DFT results

inverse perovskite BaF3Li | HSE06 hybrid DFT | calculated smallest direct gap: 8.73 eV | mass density: 5.24 g cm⁻³ | energy relative to competing phases: 18 meV per atom [expt.: band gap = 9.8 eV, density = 5.24 g/cm³ (single crystal)]
CrLi3O4 (Pmn21, orthorhombic) | HSE06 hybrid DFT | atomic volume: 10 A^3/atom
GaS6Y3 (Cmc21, orthorhombic) | r2SCAN meta-GGA | atomic volume: 23 A^3/atom
MgB (P63/mmc) | r²SCAN+rVV10 | atomic volume: 13 A^3/atom
AgBiCl6Cs2 double perovskite (Fm-3m, cubic) | r²SCAN with spin-orbit coupling | r²SCAN spin-splitting energy ΔE at the VBM: 0.000 meV | r2SCAN-calculated Rashba SOC parameter α of the VB edge: 0.00 eV Å | spin splitting at the bottom of the conduction band with the r2SCAN meta-GGA: 0.000 meV | Rashba parameter at the conduction band minimum (r2SCAN): 0.00 eV Å | valley splitting at the valence band maximum (r2SCAN): 0.000 meV
InNbO3 (R-3, rhombohedral) | r²SCAN+rVV10 | largest principal effective mass of holes: 1.80 m0 | splitting between the top two valence bands at the VBM: 3.00 eV | minimum energy separation to the next conduction band for states near the CBM: 0.09 eV | minimum energy spacing between the highest and second-highest valence bands near the band edge: 2.94 eV | average in-plane hole effective mass: 0.45 m0
NbWB2 (Amm2) | r2SCAN meta-GGA | formation energy from the elements: -0.6 eV atom⁻¹
cubic CsLiMoO4 | r2SCAN meta-GGA | mass density: 3.19 g cm⁻³ | energy relative to competing phases: 75 meV per atom | atomization energy per atom: 5.00 eV atom⁻¹
BHf2Te MAX phase | isotropic Eliashberg theory in PBEsol | T_c (isotropic Migdal–Eliashberg): 0.8 K
HfSb (P63/mmc) | r2SCAN meta-GGA | calculated VBM–CBM gap: 0.0 eV
C2LuMn (P63/mmc, hexagonal), non-spin-polarized | r2SCAN meta-GGA | atomic volume: 11 A^3/atom
AgLiO4Y2 (C2, monoclinic) | r2SCAN meta-GGA (remark: without LO-TO splitting) | maximum zone-center phonon frequency (no LO-TO splitting): 456 1/cm
LiRh (Pnma) | r²SCAN+rVV10 | atomic volume: 14 A^3/atom
CNTh (C2/m, monoclinic) | r²SCAN+rVV10 | lowest optic-mode frequency ω_opt,min: 93 1/cm | highest Γ-point phonon frequency including LO–TO splitting: 1891 1/cm | combined spectral width of the hyperbolic regions: 260 1/cm
B4N4Te3 (P2, monoclinic) | r²SCAN with independent particles and r²SCAN's gap | IPA optical dielectric constant: 9.86 | variation of the optical absorption onset with polarisation: 0.30 eV
CdHg2Se4Zn (I-4, tetragonal) | HSE06 hybrid DFT | calculated smallest direct gap: 0.83 eV
BiCaNa (P63/mmc, hexagonal) | GGA-PBE | mass density: 4.94 g cm⁻³ | energy relative to competing phases: -26 meV per atom | atomization energy per atom: 2.52 eV atom⁻¹ | DOS(E_F): 0.01 per eV per atom
Ni4P9Sn3 (R3, rhombohedral) | r2SCAN meta-GGA | spin polarization of the current (negative for minority spin): 0.0 % | ħω_p (minimum over directions): 1.48 eV | intraband plasma frequency maximised over crystal directions: 1.83 eV | resistivity scaling figure of merit ρ_0 × λ: 41.2 10⁻¹⁶ Ω m² | ρ × λ (best axis): 31.4 10⁻¹⁶ Ω m² | ρλ along the worst axis: 48.9 10⁻¹⁶ Ω m²
KSb2 (Fd-3m) | GGA-PBE | mass density: 4.81 g cm⁻³ | energy relative to competing phases: 29 meV per atom | atomization energy per atom: 2.36 eV atom⁻¹ | DOS(E_F): 0.42 per eV per atom
Ga6PdPt2 (P-3m1, trigonal) | GGA-PBEsol | calculated VBM–CBM gap: 0.0 eV
K2AgVSe4 (Fddd) | HSE06 hybrid DFT | calculated VBM–CBM gap: 1.9 eV
B2GaRh5Zn2 (P4/mbm, tetragonal) | a learned potential, quasi-harmonic to first order, on a structure that the potential relaxed and DFT didn't | thermal expansion coefficient along the c axis at 300 K from a machine-learned potential: 7.6 ×10⁻⁶ K⁻¹
Al2P4SiZn (P2221, orthorhombic) | r²SCAN+rVV10 | mass density: 2.87 g cm⁻³ | energy relative to competing phases: 16 meV per atom | atomization energy per atom: 4.07 eV atom⁻¹
CuCo3O4 (C2/m) | r²SCAN+U | net magnetization: 0.30 T | lowest energy among non-FM spin configurations, referenced to FM: -30 meV per magnetic atom